First-principles data

| Crystal | System | Functional | Remark | Site-averaged initial-state O 1s CLBE shift relative to the same sites without the defect [eV] |
|---|---|---|---|---|
| InGaZnO$_4$ in the amorphous state | 13 non-hydroxyl O atoms (those within 4 Å of the defect) at interstitial H (charge -1; as a hydroxyl; nearest metals In at 2.6 Å, Zn at 2.6 Å, Ga at 2.7 Å, Ga at 2.8 Å and In at 3.0 Å) | DFT-r2SCAN | not checked against measurements; a learned potential made the glass; metals trap two of the electrons, and in HSE06 such forms are almost never as stable as charge +1; includes a lasting rearrangement of the glass; without the cell's charged background, about 0.2 eV higher per unit of positive charge | -0.06 |